Calculated properties

the electron-induced dipolar dissociation of gaseous CoF3 into F⁻ and CoF2⁺ was studied in ωB97M-V//ωB97X-D3(BJ) (remark: not checked against measurements), where its thermochemical threshold energy at 0 K equals 10.82 eV.
An O atom (bonded to 2 In and 1 Ga at 1.84 to 2.12 Å) in amorphous InGaZnO4 (pristine, quenched model 2) was studied in LAK on r²SCAN geometries (remark: such values missed their lab check; a learned potential made the glass), where its quadrupole coupling C_Q of ¹⁷O equals 4.87 MHz.
Within RPBE//r²SCAN+rVV10, the reaction O-H* + GeMe4 → O-GeMe3* + CH4 (first ligand exchange) on α-cristobalite SiO2(101) surface with 4.9 single silanol groups/nm² (computational cell spanning 1.63 nm^2) (remark: r2SCAN+rVV10 missed its lab check on barriers) is found to have an activation barrier (from the adsorbed state) of 1.81 eV, a transition-state energy (relative to the separated reactants) of 2.05 eV, a reverse barrier (from the adsorbed products) of 2.48 eV and an overall barrier (largest rise from any state to a later one, desorption included) of 2.05 eV.
Within r²SCAN+rVV10, Y-doped rutile TiO2 with 2 Y replacing Ti and 1 O vacancy per 12 formula units (lowest-energy arrangement identified, zero stress, space group P1, ideal rutile cell setting with a ≤ b) (remark: not checked against measurements; the rutile cell can't hold a distortion that may lower it; functionals disagree on whether it's polar; undoped rutile TiO2 comes out much too soft; includes local shifts around the defects) is found to have a mean polar displacement of Ti along a of 0.040 Å, a mean polar displacement of Ti along b of 0.047 Å and a mean polar displacement of Ti along c of 0.021 Å.
Within DD-r²SCAN, substitutional chromium on the silicon site (CrSi) in sinoite (disilicon dinitride oxide) (lowest-energy structure taken separately for each charge) (remark: not checked against measurements) is found to have a transition level above valence band (-1/-2) of 5.94 eV, a pressure coefficient of the transition level's height above the valence band (-1/-2) of 33 meV/GPa and a pressure coefficient of the transition level's depth below the conduction band (-1/-2) of 31 meV/GPa.
A surface Ir atom (bonded to 9 Ir, and to S of the adsorbate; 1.1 Å below the adsorbate-free surface's top heavy atom) beside intact adsorbed MeSH on Ir(111) surface with a 1/4 ML (2×2) oxygen overlayer in fcc hollow sites (at a coverage of 0.98/nm²) was studied in RPBE ΔSCF on r²SCAN+rVV10 geometries (remark: its lab check passed, but had no case like this), where its core-level Ir 4f7/2 binding energy (from the Fermi level, calibrated to one measured line) equals 60.52 eV and its core-level Ir 4f7/2 binding-energy shift (relative to the substrate's own line) equals -0.29 eV.
H_i defect in amorphous In-Ga-Zn oxide, cation ratio In:Ga:Zn = 2:2:1 (average of all samples) was studied in DFT-HSE06 (remark: a learned potential made the glass; not checked against measurements; the RPA puts such levels lower in energy; some of its traps are shallow in r2SCAN, and may ionise in a larger cell), where its transition level below conduction band (+1/-1, between each charge's most stable site) equals -0.54 eV.
Within DFT-PBEsol, zirconium at an interstitial site (Zr_i) in corundum (aluminum(III) oxide) (most stable configuration on the diffusion path) (remark: a rival form or path lies close; not checked against measurements) is found to have a relaxation volume (charge +2, Fermi level at the valence band top) of 28.1 Å³ and a relaxation volume (charge +2, Fermi level at the conduction band bottom) of 44.5 Å³.
A C atom (in C2H6N; bonded to 3 H and N; one of 2 alike) of the adsorbed product of the step SiMe3(NMe2) → SiMe3* + NMe2* on pristine anatase TiO2(101) (at a coverage of 0.86/nm²) was studied in r²SCAN+rVV10 (remark: the product may have lower forms), where its shortest bond length C-H equals 1.09 Å, its longest bond length C-H equals 1.10 Å, its bond length C-N equals 1.45 Å and its height above the adsorbate-free surface's top heavy atom equals 2.0 Å.
Within ωB97M-V/SMD//B3LYP-D4 with 12 explicit outer waters, the uncharged aqueous species [Pt(OH)4(H2O)2] (oct., spin mult. 1) is found to have a mean total intrinsic atomic orbital charge on the outer waters of -0.12 e.
Within ωB97X-D3(BJ), gaseous ZrClF3 is found to have a dipole moment of 0.17 D.
the gas-phase electron-impact dissociative ionization SiHFClI + e⁻ → Cl⁺ + SiHFI + 2e⁻ was studied in PBE0-D3(BJ)//ωB97X-D3(BJ) (remark: not checked against measurements), where its thermochemical threshold energy at 0 K equals 17.61 eV.